Al4TeS5 (Imm2) by PET-OMat-S (machine-learned potential) -> bulk modulus K 29 GPa
NaBa3Ru2O9 (P-3m1), neutral sodium-on-barium antisite (NaBa) (site 1 of 2), 30-atom supercell by r2SCAN meta-GGA -> density of states N(E) averaged over approximately E_F ± 0.4 eV 0.599 states/eV per atom
Mg4NiO5 (C2/m), (100) surface plane, 8.6 Å slab by r2SCAN+rVV10 -> largest local magnetic moment (spin contribution) 1.618 μ_B
cesium calcium iodide (R-3c), (10-10) surface plane, 10.0 Å slab by PET-OMat-S (machine-learned potential) -> surface energy σ 0.13 J/m²
Mg3MnO4 (I4/mmm), (100) surface plane, 10.6 Å slab by r2SCAN meta-GGA (remark: not the ground state) -> ionization energy 2.10 eV
Ta2Pt3S2Se8 (C2/m) by r2SCAN+D3(BJ) -> mean interlayer spacing ⟨d⟩ 5.724 Å
Zr2Sn3S3Se7 (P1), neutral tin vacancy (VSn) (site 1 of 3), 30-atom supercell by DFT-LDA -> calculated largest eigenvalue gap in the neighborhood of the Fermi level 0.314 eV, calculated highest occupied to lowest unoccupied eigenvalue gap 0.000 eV
In5PAsSb3 (Imm2), neutral antimony vacancy (VSb) (site 1 of 3), 30-atom supercell by r2SCAN meta-GGA -> calculated largest eigenvalue gap in the neighborhood of the Fermi level 0.304 eV, calculated highest occupied to lowest unoccupied eigenvalue gap 0.000 eV
PtCu2, (001) film, about 11 Å thick, with Fe for the outermost Cu by HSE06 hybrid DFT -> magnetic moment per atom 0.66 μ_B/atom
Mg2Pb2Se3Te (P1), neutral magnesium vacancy (VMg) (next to 4 Se and 2 Te), 32-atom supercell by DFT (PBEsol) -> calculated largest eigenvalue gap in the neighborhood of the Fermi level 0.898 eV, calculated highest occupied to lowest unoccupied eigenvalue gap 0.000 eV
Mg4HfZr3Ni8 (I4/mmm) by r2SCAN meta-GGA -> V/N 15.0 Å³ per atom
Ru2Ni3Cu2 (R-3m), (11-20) surface plane, 6.5 Å slab by r2SCAN+rVV10 -> magnetic moment per atom 0.36 μ_B/atom